YNi4B (P6/mmm), (10-11) slab, top layer Y, then Ni and, on the other side, top layer Ni, then Ni and 2 Ni by r²SCAN => average surface energy of the two slab faces 2.18 J m-2, directionally averaged mean tensile surface stress f 1.7 N/m
MgFeIr4Ga2 (P4/mmm), (001) slab, top layer 2 Ir, then FeGa and, on the other side, top layer MgGa, then 2 Ir by r²SCAN => average surface energy of the two slab faces 2.42 J m-2, directionally averaged mean tensile surface stress f 2.6 N/m
MgZrZnGa (Pmmm), (010) slab, top layer MgGa, then ZrZn and, on the other side, top layer ZrZn, then MgGa by r²SCAN => average surface energy of the two slab faces 1.58 J m-2, directionally averaged mean tensile surface stress f 1.7 N/m
HfZrMnRh (P4mm), (001) surface, ending in Rh over Hf and, on the other side, ending in Zr over Mn by r²SCAN => average surface energy of the two slab faces 2.24 J m-2, directionally averaged mean tensile surface stress f 1.7 N/m
LaPtGa2Al (Imm2), (011) slab, top layer La, then Al and, on the other side, top layer Ga, then Ga and Pt by r²SCAN => average surface energy of the two slab faces 1.39 J m-2, directionally averaged mean tensile surface stress f 1.5 N/m
Sr3FeRhO7 (I4mm), (101) surface, ending in O over RhO, O and Sr and, on the other side, ending in FeO over O and Sr by r²SCAN => average surface energy of the two slab faces 1.11 J m-2, directionally averaged mean tensile surface stress f 1.1 N/m
Mg2Si2AsP3 (C2), (100) slab, top layer a half layer of AsP, then MgSi by r²SCAN => average surface energy of the two slab faces 1.10 J m-2, position of filled surface states above the valence band edge 0.81 eV, unoccupied surface-state depth (Ec − Ess) 0.38 eV, directionally averaged mean tensile surface stress f 1.2 N/m
PrIrIn5 (P4/mmm), (001) surface, ending in PrIn over 2 In and, on the other side, ending in 2 In over Ir by r²SCAN => average surface energy of the two slab faces 0.92 J m-2, directionally averaged mean tensile surface stress f 1.2 N/m